Computed values

Calculations on monoclinic MgSb<sub>2</sub>Se<sub>4</sub> (C2/m) with r2SCAN and r2SCAN+rVV10 yield a highest polar longitudinal optical phonon frequency of 279 1/cm. Calculations on triclinic NH<sub>4</sub>FeBr<sub>3</sub> (P1) with r2SCAN+U+rVV10 and HSE06 yield a highest polar longitudinal optical phonon frequency of 3447 1/cm. With r2SCAN and PBEsol+U, we obtain for clerite (MnSb<sub>2</sub>S<sub>4</sub>) a highest polar longitudinal optical phonon frequency of 352 1/cm. With DFT (r2SCAN), we obtain for PbFCl-type lanthanum fluorosulfide a highest polar longitudinal optical phonon frequency of 395 1/cm. With r2SCAN and HSE06, we obtain for orthorhombic CuZnPdO<sub>4</sub> (Imma) a highest polar longitudinal optical phonon frequency of 660 1/cm. With DFT (r2SCAN), we obtain for triclinic SrSbF<sub>7</sub> (P-1) a highest polar longitudinal optical phonon frequency of 712 1/cm. Calculations on AlMnLa3S7 (P63) with r2SCAN and HSE06 yield a highest polar longitudinal optical phonon frequency of 495 1/cm. Calculations on tetragonal samarium vanadate (I4<sub>1</sub>/amd) with DFT (r2SCAN) yield a highest polar longitudinal optical phonon frequency of 960 1/cm. Calculations on trigonal YAgS<sub>2</sub> (P3m1) with DFT (r2SCAN) yield a highest polar longitudinal optical phonon frequency of 342 1/cm. Calculations on cubic mercury chromite (HgCr<sub>2</sub>O<sub>4</sub>) (Fd-3m) with r2SCAN+U and HSE06 yield a highest polar longitudinal optical phonon frequency of 663 1/cm. Calculations on triclinic PdB<sub>2</sub>S<sub>4</sub>O<sub>16</sub> (P-1) with r2SCAN and r2SCAN+rVV10 yield a highest polar longitudinal optical phonon frequency of 1418 1/cm. Calculations on tetragonal BiOSe (I4/mmm) with DFT (r2SCAN) yield a highest polar longitudinal optical phonon frequency of 476 1/cm. With r2SCAN and r2SCAN+rVV10, we obtain for rhombohedral SiAsSe<sub>3</sub> (R-3) a highest polar longitudinal optical phonon frequency of 421 1/cm. With r2SCAN and PBEsol+U, we obtain for rhombohedral Zn<sub>2</sub>AlCr<sub>3</sub>Se<sub>8</sub> (R-3m) a highest polar longitudinal optical phonon frequency of 345 1/cm. Calculations on trigonal potassium hexafluoroiridate(IV) (K<sub>2</sub>IrF<sub>6</sub>) (P-3m1) with r2SCAN and HSE06 yield a highest polar longitudinal optical phonon frequency of 616 1/cm. With r2SCAN+U and HSE06, we obtain for rhombohedral Mg<sub>8</sub>Mn<sub>3</sub>O<sub>11</sub> (R-3m) a highest polar longitudinal optical phonon frequency of 697 1/cm. With r2SCAN+U and HSE06, we obtain for rhombohedral MgWF<sub>6</sub> (R-3) a highest polar longitudinal optical phonon frequency of 665 1/cm. Calculations on monoclinic magnesium hexafluoroantimonate (MgSb<sub>2</sub>F<sub>12</sub>) (C2) with r2SCAN and r2SCAN+rVV10 yield a highest polar longitudinal optical phonon frequency of 733 1/cm. Calculations on aurivilliusite (Hg<sub>2</sub>OI) with r2SCAN and r2SCAN+rVV10 yield a highest polar longitudinal optical phonon frequency of 531 1/cm. Calculations on TaFeRuAl (F-43m) with DFT (r2SCAN) yield a highest polar longitudinal optical phonon frequency of 361 1/cm. With r2SCAN and r2SCAN+rVV10, we obtain for monoclinic Tl<sub>2</sub>(C<sub>2</sub>H<sub>2</sub>O<sub>4</sub>)(C<sub>2</sub>O<sub>4</sub>) (P2<sub>1</sub>/c) a highest polar longitudinal optical phonon frequency of 2733 1/cm. Calculations on triclinic CsGd(CO<sub>3</sub>)<sub>2</sub> (P-1) with r2SCAN and HSE06 yield a highest polar longitudinal optical phonon frequency of 1596 1/cm. With r2SCAN+rVV10 and PBEsol+U, we obtain for hexagonal Ba<sub>2</sub>Mn<sub>2</sub>Sb<sub>2</sub>O (P6<sub>3</sub>/mmc) a highest polar longitudinal optical phonon frequency of 597 1/cm. Calculations on trigonal YTiSbO<sub>6</sub> (P-31c) with DFT (r2SCAN) yield a highest polar longitudinal optical phonon frequency of 731 1/cm.